DFT results

| Compound | Space group | System | experiment | Theory | Remark | Result |
|---|---|---|---|---|---|---|
| CuMoO4-III | - | -3% (010) biaxial strain | - | HSE12 | not the ground state | highest spin magnetic moment among all atomic sites 0.799 μB; energy difference ΔE with respect to the unstrained lattice 13.20 meV per atom; direction-averaged in-plane stress σ_ip (positive for tension) -6.424 GPa |
| cubic CdTe | - | +0.5% uniaxial deformation along [111] | unstrained CdTe (zincblende, F-43m): band gap = 1.43 eV (298 K) | DD-RSH-CAM | - | computed direct band gap 1.538 eV |
| ordered Rb0.5Li2.5Bi | P3m1 | - | - | PET-OMat-S+D3(BJ) (machine-learned potential) | without LO-TO splitting | top zone-centre optical mode 440 cm-1 |
| ScNiAl | P-62m | - | - | r2SCAN | - | E_form -0.65 eV per atom |
| NaLiCdTiO4 | I-4 | - | - | LDA | - | average high-frequency dielectric constant 3.642; long-wavelength index of refraction (isotropic average) 1.908; optical birefringence (extraordinary minus ordinary) 0.066 |
| SrYGa | P4/nmm | - | - | r2SCAN | - | DOS near E_F (about ±0.2 eV) 0.309 states/eV per atom |
| NaLa2TaS6 | R3 | - | - | MACE-MPA-0+D3(BJ) (machine-learned potential) | - | volume per atom 24.3 Å³ per atom |
| La3ZnSn2 | P4/mmm | - | - | PET-MAD-S 1.6 (machine-learned potential) | - | E_form -0.63 eV per atom |